[WC] ZnPt2ScLa in I-4m2, +1.5% biaxial strain parallel to (001): density of states within about 0.2 eV of the Fermi level = 0.739 states/eV per atom
[PET-MAD-S 1.6 (machine-learned potential)] AgPtZn2 in P4/mmm: elastic constant C44 = 53.67 GPa, Poisson's ratio (Hill average) = 0.327, longitudinal speed of sound in a polycrystal = 3.751 km/s, transverse speed of sound in a polycrystal = 1.903 km/s, elastic Debye temperature = 257.7 K
[DFT-r2SCAN] In2PtAg in P4/mmm: resistivity times mean free path, ρλ (along c) = 11.58 10⁻¹⁶ Ω m²
[rev-vdW-DF2] PtN2O2 in R-3m: mean electron mass = 2.92 electron masses
[SevenNet-0 (machine-learned potential)] Al4CdP4Te in R3m, uniaxial strain ∥ [11-20]: -1%: lowest optical phonon at the zone centre (negative if imaginary) = 29.01 cm⁻¹
[r2SCAN+D3(BJ)] PtSnTiS6 in R3, +1.2% biaxial strain parallel to (0001): lattice constant a = 6.198 Å, lattice constant c = 17.06 Å, density = 4.862 g/cm³, mean distance to the nearest neighbour = 2.417 Å, shortest distance from S to its first shell of neighbours = 2.395 Å, strain normal to the (0001) plane = -1.216 %
[rVV10] CdPbAsSb in Cc: energy of formation = 0.08 eV per atom
[DFT-PBEsol] MnCoNiAl in F-43m: bulk modulus = 186 GPa
[r2SCAN+rVV10] Mo2SSeTe2 in R3m, -2.4% biaxial strain parallel to (0001) (remark: doubtful: two programs disagree under rVV10): energy relative to the unstrained cell = 16.32 meV/atom
[B3LYP+SOC] CuCsC2 in P4/mmm: elastic constant C44 = 1.10 GPa, Poisson's ratio (Hill average) = 0.299
[DFT-HSE06] CdRbSbF6 in P312: theoretical band gap = 4.98 eV
[DFT-HSE06] PtRb2Se2 in Immm: lowest optical phonon at the zone centre (negative if imaginary) = 50.82 cm⁻¹
[DFT-PBEsol] AgAuZnLa in R3m: density of states within about 0.2 eV of the Fermi level = 0.690 states/eV per atom, mean Fermi velocity = 4.615 10⁵ m/s, shear modulus (Hill average) = 19.18 GPa, Young's modulus (Hill average) = 53.18 GPa, elastic constant C11 = 129.2 GPa, elastic constant C12 = 73.97 GPa
[DFT-PBEsol] α-AuTi3 in Pm-3m: density of states within about 0.2 eV of the Fermi level = 1.574 states/eV per atom, mean Fermi velocity = 1.912 10⁵ m/s
[DFT-HSE06] TaAlCa2O6 in R-3: theoretical smallest direct gap = 5.853 eV
[DFT (LDA)] AgMg2Sb in Fm-3m: bulk modulus = 63 GPa
[DFT-HSE06] Al3TaTi2 in Cmmm: bulk modulus = 136 GPa
[DFT-PBEsol] Ir5Mo in Cmmm: lowest optical phonon at the zone centre (negative if imaginary) = 105.6 cm⁻¹
[DFT (LDA)] Ga5IrTi3 in P-62m: volume = 15.0 Å³ per atom
[DFT-HSE06] SnSc2Se3S in Cm: volume = 26.0 Å³ per atom
[HISS] Pd2AgCu3 in P4/mmm: theoretical band gap = 0.00 eV
[DFT-r2SCAN] SnPb4S3Se2 in Imm2: volume = 27.4 Å³ per atom
[HISS+SOC] PbGe3O8 in R-3: mean electron mass = 0.26 electron masses
[MS-B86bl] ZnNiCoZr in F-43m, uniaxial strain ∥ [111]: -0.5%: volume = 13.6 Å³ per atom